Simulation summary

Compound & Space group & Case & Theory & Remark & Result & measured \\
\hline
Ir4V2Ti2ScY & #21 & (001)-plane biaxial strain: -4.5% & MACE-MPA-0 (machine-learned potential) & doubtful: it relaxed to a cell whose proportions differ from the given one's by over 8% & volume 17.7 Å³/atom & - \\
Al6Co5Pt & #65 & - & PBEsol+SOC & - & density of states within about 0.4 eV of the Fermi level 0.510 states/eV per atom; largest spin moment on one atom 0.321 μB; largest orbital moment on one atom, in size 0.012 μB & - \\
MoV2N & P4/nmm & - & PBEsol & without LO-TO splitting & top optical phonon 545 cm-1 & - \\
Ge6S5 & #12 & - & TM & - & density of states within about 0.4 eV of the Fermi level 0.308 states/eV per atom & - \\
tetragonal CaTiO3 & I4/mcm & +2.4% uniaxial strain along [100] & PBEsol & doubtful & mean electron mass 0.90 m_e & - \\
Zn3Pt2Nd & #191 & - & PET-OMat-S (machine-learned potential) & - & lowest optical phonon at the zone centre (negative if imaginary) 78.15 cm⁻¹ & - \\
CoAl & #62 & - & LDA & doubtful: it includes the strain energy of another functional's geometry & energy of formation -0.38 eV/atom & CoAl (Pm-3m): formation enthalpy -108 kJ/mol \\
carbon diselenide (CSe2) & #205 & pressure: 4 GPa & PET-MAD-S 1.6 (machine-learned potential) & doubtful: it includes the strain energy of another functional's geometry & enthalpy relative to the P42/mnm structure -20.81 meV/atom & - \\
C22H24S4 & #2 & - & r2SCAN+rVV10 & doubtful & mean electron mass 6.28 m_e & - \\
Pd3TeSSe4 & #156 & (0001)-plane biaxial strain: +1% & r2SCAN+D3(BJ) & - & volume 20.1 Å³/atom & - \\
Mo15W & #221 & - & EAM (force field) & - & volume 15.7 Å³/atom & - \\
Co5Zr & #216 & - & r²SCAN & - & calculated band gap 0.00 eV & - \\
FeRb3O4 & #139 & - & HSE06 & - & net moment 0.62 μB/atom & - \\
Hg2SnPb3Te6 & #156 & - & PBEsol & - & lattice constant a 4.456 Å; lattice constant c 21.51 Å; density 8.560 g/cm³; mean distance to the nearest neighbour 3.107 Å & - \\
Y2AsSb & #156 & pressure: 1.5 GPa & HSE06 & - & calculated band gap 0.00 eV & - \\
Al2CoSO8 & #65 & (001)-plane biaxial strain: -0.8% & HSE06 & - & largest spin moment on one atom 0.885 μB; energy relative to the unstrained cell 1.792 meV/atom; mean in-plane stress, positive in tension -3.869 GPa & - \\
Ga7InSe7S & #156 & pressure: 4.5 GPa & PBEsol+D3 & - & mean electron mass 0.33 m_e & - \\
Pb2Ca & #166 & - & LAK & - & volume 36.7 Å³/atom & - \\
MnNiSi4 & P4/mmm & - & PET-OMat-S (machine-learned potential) & - & energy of formation -0.28 eV/atom & - \\
copper(I) phosphate (Cu3PO4) & #215 & - & LAK & - & reflectance at 589 nm 12.61 %; refractive index at 589 nm 2.066; extinction coefficient at 589 nm 0.238; refractive index at 193 nm 1.968; extinction coefficient at 193 nm 0.733 & - \\
HgMoF6 & P63/mmc & - & HSEsol & - & calculated band gap 0.82 eV & - \\
NaScS2 & R-3m & +3% uniaxial strain along [11-20] & PBEsol & - & static permittivity 16.3 & - \\
Ni4La4Ge2AsP & #44 & +1.6% strain applied along the [010] axis & r²SCAN & - & longest distance from P to its first shell of neighbours 2.319 Å; mean transverse strain -0.410 % & - \\
BaKAs & #189 & - & r²SCAN & - & elastic constant C13 14.99 GPa; elastic constant C33 54.64 GPa; elastic constant C44 15.00 GPa; Poisson's ratio (Hill average) 0.278; longitudinal speed of sound in a polycrystal 3.421 km/s; transverse speed of sound in a polycrystal 1.897 km/s & - \\